r²SCAN predicts that ZrSiC2 in P63mc has a mean electron mass of 0.50 electron masses.

LDA+SOC predicts that Hf2GaB6 in P6/mmm has a volume of 9 Å³ per atom.

MACE-MPA-0 (machine-learned potential) gives MgCd4O5 in I-4 (uniaxial strain ε = -1.5% along [001]) a lowest optical phonon at the zone centre (negative if imaginary) of 80.33 cm⁻¹.

GGA-PBEsol gives YNiHgSi2 in I-4m2 (remark: without LO-TO splitting) a top optical phonon of 480 cm⁻¹.

HSE06+D3 predicts that Mn2F3I in Cm (remark: not the ground state; without LO-TO splitting) has a top optical phonon of 472 cm⁻¹.

GW (G0W0@r2SCAN) predicts that Sr2CP2BrI in Cm has a theoretical smallest direct gap of 3.155 eV.

GGA-PBEsol gives Ga3AlP2As2 in P3m1 (+0.8% uniaxial strain along [1-100]) (remark: without LO-TO splitting) a top optical phonon of 417 cm⁻¹.

r²SCAN predicts that Fe2NiPd in Cmmm (using the Fe2PtPd cell parameters) has a net moment of 1.8 μB per atom.

HSE predicts that Ba2SrNa in P4mm has a theoretical band gap of 0.0 eV.

rSCAN gives LiMgTlO3 in Imm2 (remark: doubtful: it includes the strain energy of another functional's geometry) an energy of formation of -1.9 eV per atom.

HISS gives Mo4S7Te in R3m a volume of 19 Å³ per atom.

PET-MAD-S 1.6 (machine-learned potential) gives Ag4AuSn in C2 (uniaxial strain ε = -2.4% along [001]) a lowest optical phonon at the zone centre (negative if imaginary) of 58.24 cm⁻¹.

GGA-PBEsol gives LuTi2Ga4 in I4/mmm (uniaxial strain ε = +2.4% along [001]) (remark: without LO-TO splitting) a top optical phonon of 292 cm⁻¹.

MS0 gives AgAl3As2Se2 in P-4m2 an energy of formation of -0.6 eV per atom.

AM05 predicts that RbLuTe2 in R-3m has a lowest optical phonon at the zone centre (negative if imaginary) of 62.82 cm⁻¹.

PET-OMAD-S (machine-learned potential) predicts that AlInGa4P4Sb2 in P1 has a volume of 23 Å³ per atom.